Relaxed structures from a DFT study of As on P's site at the P core of the 30° Shockley partial in InP (F-43m)

They can include metastable forms and reference structures, such as a clean host or a free molecule. Learned potentials proposed many of the starting structures, and made any amorphous part.

The defect in the dipole's cell (AsIn288P287, charge -2), relaxed in r2SCAN:
576
Lattice="22.3452 -20.4671 0.9988 21.172 20.4671 -0.9253 0 0 16.707" pbc="T T T"
P 13.004 9.793 -0.405
In 27.549 7.217 -0.256
P 27.513 9.772 -0.256
In 15.433 10.632 -0.274
In 29.908 10.64 -0.341
P 17.897 6.387 -0.226
P 25.143 6.372 -0.196
In 20.314 7.226 -0.191
P 20.285 9.781 -0.206
In 22.697 10.626 -0.202
P 15.465 13.195 -0.247
P 22.697 13.182 -0.161
In 17.889 14.042 -0.17
In 25.102 14.031 -0.197
In 25.218 3.817 -0.135
P 17.964 16.6 -0.075
P 25.126 16.584 -0.112
In 20.387 17.468 -0.053
In 15.857 0.439 0.036
In 22.939 0.413 0.023
P 13.52 -0.484 0.141
In 27.996 -2.978 0.234
In 13.548 -3.037 0.293
P 30.528 -7.222 0.39
P 32.975 -3.736 0.367
In 11.178 -6.573 0.483
In 32.948 -6.316 0.483
P 11.227 -4.06 0.49
P 8.738 -7.287 0.621
In 6.344 -3.019 0.734
In 35.415 -2.925 0.851
P 6.383 -0.459 0.858
In 4.056 0.467 0.994
P 42.961 -0.44 1.102
In 40.567 0.424 1.169
P 4.389 3.004 1.239
P 35.619 -0.392 1.281
In 6.833 3.849 1.265
P 6.916 6.404 1.412
In 35.924 3.885 1.519
P 9.979 -0.653 1.635
P 35.968 6.436 1.558
In 9.361 7.209 1.617
P 11.908 2.924 1.715
P 33.519 3.127 1.689
In 31.145 7.285 1.703
P 31.131 9.83 1.731
In 11.794 10.678 1.664
In 14.316 3.825 1.843
P 14.247 6.384 1.764
P 28.762 6.385 1.827
P 16.654 9.788 1.825
In 26.312 10.624 1.839
In 28.826 3.825 1.888
P 21.526 6.376 1.904
In 16.67 7.229 1.852
In 23.936 7.222 1.893
P 23.904 9.778 1.884
In 19.074 10.633 1.882
P 19.091 13.191 1.921
P 26.305 13.18 1.876
In 21.505 14.044 1.937
P 31.262 -0.451 1.977
P 19.188 2.975 1.956
P 26.427 2.969 1.957
In 21.598 3.821 1.97
P 21.566 16.602 2.032
In 23.977 17.468 2.003
P 24.175 -0.441 2.109
In 12.244 0.412 2.144
In 19.347 0.425 2.134
In 26.575 0.415 2.071
P 16.948 -0.429 2.185
P 19.526 -17.483 2.299
In 21.932 -16.619 2.251
P 22.004 -14.061 2.335
In 24.42 -13.21 2.34
In 21.994 -6.393 2.339
P 21.928 -3.838 2.262
In 17.101 -2.982 2.299
In 24.341 -2.992 2.27
In 33.507 0.66 2.332
In 17.199 -13.194 2.398
P 24.444 -10.65 2.371
P 17.201 -10.64 2.426
In 19.609 -9.794 2.375
In 26.865 -9.804 2.416
P 19.583 -7.239 2.357
P 26.855 -7.244 2.384
In 14.753 -6.407 2.447
P 14.709 -3.852 2.407
P 29.23 -3.835 2.355
In 31.651 -2.949 2.393
In 29.278 -6.392 2.459
In 9.967 -3.114 2.477
P 31.726 -10.68 2.56
In 12.375 -9.822 2.566
P 12.358 -7.273 2.608
P 34.162 -7.213 2.599
In 7.533 -6.437 2.717
In 36.597 -6.396 2.829
P 7.558 -3.887 2.779
In 7.816 0.372 2.797
P 36.657 -3.836 2.921
In 39.104 -3.008 3.02
P 2.973 -0.439 3.104
P 39.369 -0.459 3.239
In 0.585 0.436 3.163
In 36.979 0.374 3.351
As 8.146 2.931 3.386
P 37.095 2.959 3.572
P 10.596 6.329 3.73
In 34.773 7.267 3.664
In 10.663 3.748 3.767
In 32.378 3.985 3.805
P 32.344 6.514 3.795
In 13.01 7.227 3.836
P 13.01 9.799 3.772
In 29.925 10.656 3.831
In 27.556 7.235 3.917
P 27.524 9.791 3.919
In 15.434 10.643 3.903
P 15.456 13.206 3.93
P 15.531 2.972 3.975
P 30.034 2.968 3.963
In 17.956 3.817 4.029
In 25.218 3.822 4.038
P 17.889 6.375 3.953
P 25.152 6.378 3.979
In 20.307 7.222 3.987
P 20.286 9.78 3.971
In 22.7 10.631 3.976
P 22.713 13.19 4.015
In 17.881 14.044 4.012
In 25.122 14.046 3.98
In 30.121 0.388 4.106
P 22.817 2.97 4.065
P 17.944 16.601 4.115
P 25.185 16.606 4.064
In 20.364 17.464 4.128
P 20.583 -0.438 4.209
P 27.731 -0.45 4.196
In 15.659 0.425 4.235
In 22.975 0.418 4.189
P 23.126 -17.473 4.337
In 25.548 -16.611 4.343
In 20.719 -2.99 4.346
In 18.313 -16.629 4.396
P 25.626 -14.054 4.434
In 20.795 -13.209 4.429
P 23.207 -7.243 4.435
In 18.378 -6.396 4.449
P 18.318 -3.842 4.38
P 25.562 -3.844 4.377
In 27.982 -2.993 4.419
P 13.222 -0.438 4.366
P 18.387 -14.066 4.473
In 28.052 -13.207 4.499
P 20.811 -10.649 4.461
P 28.09 -10.643 4.516
In 16.002 -9.801 4.526
In 23.226 -9.801 4.456
P 15.976 -7.25 4.518
In 25.626 -6.4 4.461
P 32.988 -3.725 4.541
In 13.477 -2.987 4.473
P 13.602 -10.658 4.622
In 30.519 -9.792 4.629
P 30.532 -7.217 4.567
In 11.114 -6.362 4.67
In 32.952 -6.309 4.659
P 11.061 -3.773 4.689
P 8.732 -7.26 4.796
In 6.428 -3.01 4.915
In 35.455 -2.968 5.022
P 6.728 -0.455 5.006
In 4.292 0.427 5.141
In 33.593 0.653 5.13
P 42.88 -0.443 5.293
In 40.491 0.428 5.372
P 4.426 2.984 5.423
P 35.84 -0.469 5.485
In 6.854 3.84 5.514
P 6.928 6.399 5.592
In 35.951 3.894 5.677
P 35.977 6.443 5.74
In 9.368 7.212 5.788
In 11.794 10.679 5.84
P 11.865 2.889 5.945
P 33.564 3.104 5.862
P 14.235 6.365 5.947
In 31.138 7.296 5.901
P 31.128 9.839 5.912
In 14.289 3.799 6.046
In 28.813 3.831 6.029
P 28.756 6.39 6
In 16.66 7.22 6.029
P 16.651 9.782 5.999
In 26.31 10.619 6.017
P 19.194 2.975 6.13
P 26.418 2.97 6.131
In 21.604 3.82 6.145
P 21.528 6.375 6.08
In 23.938 7.22 6.067
P 23.903 9.775 6.06
In 19.072 10.628 6.057
P 19.095 13.187 6.093
P 26.299 13.172 6.06
In 21.509 14.044 6.108
P 31.469 -0.379 6.18
P 21.573 16.602 6.196
In 23.982 17.477 6.162
P 16.967 -0.438 6.282
P 24.148 -0.445 6.302
In 19.361 0.424 6.27
In 26.538 0.416 6.271
In 21.917 -16.616 6.429
P 21.925 -3.84 6.448
P 19.507 -17.48 6.475
P 21.998 -14.057 6.512
In 24.413 -13.199 6.52
P 24.445 -10.641 6.547
P 19.582 -7.238 6.542
In 21.993 -6.394 6.52
P 14.709 -3.859 6.534
P 29.258 -3.811 6.529
In 17.1 -2.989 6.454
In 24.337 -2.995 6.451
In 17.207 -13.191 6.574
P 17.204 -10.637 6.611
In 19.611 -9.793 6.556
In 26.868 -9.794 6.595
P 26.865 -7.233 6.56
In 14.758 -6.413 6.604
In 29.29 -6.374 6.635
In 31.681 -2.904 6.569
In 12.101 0.395 6.561
P 31.727 -10.679 6.735
In 12.375 -9.826 6.702
P 12.36 -7.278 6.698
P 34.159 -7.212 6.777
In 7.528 -6.455 6.908
In 9.927 -3.096 6.914
In 36.593 -6.399 7.019
P 7.53 -3.911 7.003
P 36.645 -3.841 7.13
In 39.084 -2.994 7.21
P 3 -0.428 7.194
In 7.682 0.447 7.23
In 0.606 0.436 7.28
P 39.309 -0.441 7.463
In 36.918 0.454 7.606
P 8.088 2.965 7.597
P 9.932 -0.628 7.744
P 37.097 3.009 7.762
In 34.761 7.28 7.84
In 10.562 3.748 7.948
P 10.575 6.328 7.909
P 13.004 9.794 7.948
In 32.363 3.902 7.952
P 32.352 6.456 7.96
In 12.997 7.22 8.011
In 29.909 10.64 8.013
P 29.997 3.002 8.128
P 17.898 6.388 8.129
In 27.549 7.217 8.098
P 20.286 9.782 8.148
P 27.514 9.773 8.098
In 15.433 10.633 8.08
P 15.465 13.195 8.106
In 30.177 0.454 8.21
P 15.566 2.974 8.153
P 22.813 2.967 8.245
In 17.975 3.835 8.204
In 25.218 3.818 8.218
P 25.143 6.373 8.158
In 20.315 7.227 8.163
In 22.698 10.628 8.152
P 22.699 13.184 8.193
In 17.889 14.043 8.184
In 25.105 14.034 8.157
P 25.131 16.589 8.243
P 27.784 -0.433 8.343
P 17.964 16.6 8.279
In 20.387 17.468 8.301
P 20.536 -0.434 8.393
In 15.858 0.439 8.39
In 22.939 0.413 8.377
P 23.124 -17.475 8.505
In 25.545 -16.613 8.507
In 20.701 -2.985 8.523
P 13.521 -0.482 8.496
In 18.327 -16.619 8.583
P 25.628 -14.055 8.602
In 20.799 -13.206 8.61
P 20.818 -10.647 8.639
In 23.231 -9.797 8.635
P 23.215 -7.24 8.611
In 18.363 -6.391 8.627
In 25.633 -6.393 8.636
P 18.295 -3.835 8.558
P 25.575 -3.836 8.551
In 13.548 -3.035 8.648
In 27.996 -2.978 8.587
P 18.392 -14.059 8.653
In 28.056 -13.209 8.674
P 28.088 -10.645 8.693
In 15.985 -9.797 8.703
P 15.956 -7.241 8.698
P 30.528 -7.221 8.744
P 32.974 -3.736 8.721
P 13.575 -10.631 8.799
In 30.517 -9.795 8.805
In 11.178 -6.566 8.838
In 32.948 -6.316 8.838
P 11.225 -4.051 8.847
P 8.739 -7.287 8.976
In 6.348 -3.006 9.094
In 35.414 -2.925 9.205
P 6.393 -0.443 9.227
In 4.06 0.469 9.35
P 42.959 -0.44 9.457
In 40.566 0.424 9.523
P 35.619 -0.392 9.635
P 4.401 3.005 9.601
In 6.856 3.834 9.672
P 6.919 6.393 9.775
In 35.923 3.885 9.872
P 35.968 6.436 9.911
P 9.972 -0.638 9.995
P 33.518 3.127 10.042
In 9.359 7.21 9.973
In 11.794 10.677 10.019
P 11.892 2.922 10.078
P 14.244 6.383 10.118
In 31.146 7.284 10.056
P 31.132 9.829 10.084
In 14.302 3.824 10.203
In 28.826 3.825 10.241
P 28.762 6.385 10.18
In 16.668 7.228 10.206
In 23.937 7.222 10.247
P 16.653 9.787 10.178
P 23.905 9.779 10.237
In 19.072 10.632 10.235
In 26.312 10.625 10.193
P 26.306 13.181 10.23
P 31.262 -0.451 10.331
P 19.189 2.974 10.312
P 26.428 2.969 10.31
In 21.599 3.821 10.324
P 21.526 6.376 10.258
P 19.091 13.191 10.275
In 21.505 14.044 10.291
In 26.575 0.415 10.424
P 21.566 16.602 10.385
In 23.977 17.468 10.357
P 16.949 -0.43 10.539
P 24.175 -0.441 10.462
In 12.243 0.411 10.498
In 19.348 0.425 10.488
In 21.928 -16.618 10.607
P 21.928 -3.838 10.615
In 24.341 -2.992 10.622
P 19.523 -17.483 10.654
P 22.002 -14.06 10.69
In 24.419 -13.209 10.696
P 24.443 -10.649 10.726
In 19.609 -9.794 10.728
P 19.583 -7.239 10.71
P 26.854 -7.242 10.738
In 21.994 -6.392 10.692
P 29.23 -3.835 10.709
In 17.102 -2.982 10.652
In 31.651 -2.949 10.747
In 33.507 0.66 10.686
In 17.199 -13.194 10.751
P 17.201 -10.64 10.779
In 26.863 -9.801 10.772
In 14.754 -6.407 10.8
In 29.278 -6.392 10.813
P 14.71 -3.853 10.76
In 9.963 -3.101 10.834
P 31.725 -10.679 10.914
In 12.376 -9.821 10.919
P 12.358 -7.272 10.961
P 34.162 -7.214 10.953
In 7.533 -6.437 11.071
P 7.56 -3.887 11.132
In 36.596 -6.397 11.183
In 7.825 0.427 11.162
P 36.657 -3.837 11.275
In 39.104 -3.009 11.374
P 2.973 -0.439 11.457
In 0.585 0.436 11.517
P 39.368 -0.459 11.592
In 36.978 0.374 11.704
P 8.133 2.928 11.734
P 37.093 2.958 11.925
In 34.774 7.266 12.017
In 10.592 3.724 12.108
P 10.583 6.311 12.082
P 32.344 6.513 12.148
P 13.005 9.79 12.126
In 32.378 3.985 12.159
In 12.999 7.214 12.189
In 29.925 10.654 12.184
P 15.528 2.97 12.328
P 30.034 2.968 12.316
P 17.888 6.374 12.306
P 25.152 6.378 12.332
In 20.306 7.221 12.341
In 27.556 7.235 12.27
P 20.286 9.78 12.324
P 27.524 9.79 12.272
In 15.429 10.638 12.257
In 22.7 10.632 12.329
P 15.454 13.202 12.284
In 25.124 14.049 12.333
P 22.819 2.969 12.418
In 17.953 3.816 12.383
In 25.219 3.822 12.391
P 22.714 13.191 12.368
In 17.879 14.042 12.365
P 25.19 16.61 12.417
In 22.976 0.418 12.543
In 30.121 0.388 12.459
P 17.943 16.6 12.469
In 20.363 17.463 12.482
P 20.583 -0.439 12.562
P 27.73 -0.45 12.55
In 15.658 0.423 12.589
P 23.124 -17.473 12.691
In 18.31 -16.629 12.75
In 25.546 -16.612 12.696
P 18.319 -3.843 12.733
P 25.562 -3.843 12.73
In 20.719 -2.99 12.699
P 13.221 -0.439 12.72
P 18.386 -14.066 12.826
P 25.626 -14.053 12.788
In 20.793 -13.208 12.783
P 20.81 -10.648 12.815
In 23.225 -9.799 12.81
P 23.206 -7.242 12.788
In 18.378 -6.396 12.802
In 25.625 -6.398 12.815
In 13.478 -2.987 12.826
In 27.982 -2.992 12.772
In 28.052 -13.205 12.854
P 28.089 -10.642 12.869
In 16.002 -9.801 12.879
P 15.976 -7.251 12.871
P 30.531 -7.217 12.921
P 32.988 -3.725 12.895
P 13.602 -10.658 12.974
In 30.518 -9.791 12.983
In 11.115 -6.362 13.022
In 32.952 -6.309 13.012
P 11.061 -3.773 13.04
P 8.733 -7.261 13.148
In 6.433 -3.001 13.262
In 35.455 -2.969 13.376
P 6.735 -0.443 13.353
In 4.293 0.428 13.492
In 33.593 0.653 13.484
P 42.879 -0.444 13.645
In 40.49 0.428 13.726
P 35.839 -0.47 13.838
P 4.439 2.984 13.766
In 6.88 3.818 13.81
P 6.93 6.383 13.936
In 35.95 3.894 14.032
P 35.977 6.443 14.094
In 9.364 7.209 14.139
P 33.563 3.104 14.216
In 11.793 10.677 14.193
P 11.841 2.883 14.283
P 14.23 6.36 14.3
In 31.138 7.296 14.254
P 31.128 9.838 14.266
In 14.271 3.793 14.392
In 28.814 3.831 14.383
P 21.528 6.375 14.433
P 28.756 6.39 14.353
In 16.656 7.216 14.381
In 23.938 7.219 14.42
P 16.649 9.779 14.352
P 23.902 9.775 14.413
In 19.07 10.626 14.41
In 26.31 10.618 14.37
P 19.094 13.185 14.446
P 26.298 13.171 14.413
P 31.468 -0.379 14.534
P 19.195 2.973 14.481
P 26.418 2.97 14.484
In 21.604 3.82 14.498
In 21.508 14.043 14.461
P 21.572 16.601 14.549
In 23.982 17.476 14.513
P 16.968 -0.439 14.635
In 19.361 0.423 14.623
In 26.538 0.416 14.625
P 24.148 -0.445 14.656
P 19.505 -17.48 14.828
In 21.914 -16.615 14.781
P 21.924 -3.84 14.802
In 17.101 -2.99 14.808
In 24.336 -2.995 14.805
P 21.996 -14.057 14.865
In 17.206 -13.19 14.928
In 24.411 -13.198 14.872
P 24.443 -10.639 14.9
In 19.611 -9.793 14.91
In 26.866 -9.791 14.947
P 19.581 -7.238 14.896
P 26.864 -7.23 14.913
In 21.993 -6.394 14.874
P 14.71 -3.861 14.887
P 29.258 -3.811 14.882
In 31.681 -2.904 14.923
In 12.096 0.394 14.916
P 17.203 -10.637 14.964
P 12.36 -7.281 15.049
In 14.758 -6.414 14.957
In 29.29 -6.374 14.989
P 31.726 -10.681 15.088
In 12.375 -9.828 15.055
P 34.158 -7.214 15.13
In 7.528 -6.457 15.258
P 7.53 -3.913 15.349
In 9.928 -3.104 15.266
In 36.593 -6.401 15.372
P 36.645 -3.843 15.483
P 2.999 -0.428 15.544
In 39.084 -2.994 15.563
In 0.605 0.436 15.632
In 7.683 0.446 15.583
P 39.309 -0.441 15.816
P 8.088 2.966 15.919
In 36.918 0.454 15.959
P 9.93 -0.638 16.098
P 37.097 3.009 16.116
In 34.76 7.28 16.194
In 10.561 3.746 16.299
In 32.363 3.902 16.306
P 10.574 6.326 16.26
P 32.352 6.456 16.314
In 12.997 7.218 16.365
P 15.566 2.972 16.495
P 29.997 3.002 16.482
In 30.177 0.454 16.563
P 22.813 2.967 16.599
In 17.974 3.834 16.552
P 20.535 -0.434 16.747
P 27.784 -0.433 16.697
In 25.547 -16.613 16.848
P 23.126 -17.475 16.853
In 18.327 -16.619 16.937
P 18.294 -3.834 16.912
P 25.575 -3.836 16.905
In 20.701 -2.986 16.877
P 18.391 -14.059 17.007
P 25.628 -14.055 16.951
In 20.798 -13.205 16.963
In 28.056 -13.209 17.015
P 20.818 -10.647 16.993
P 28.088 -10.645 17.04
In 23.231 -9.797 16.989
P 23.215 -7.24 16.965
In 18.362 -6.391 16.981
In 25.633 -6.393 16.99
In 15.985 -9.796 17.057
P 15.955 -7.241 17.052
P 13.575 -10.632 17.153
In 30.517 -9.796 17.158
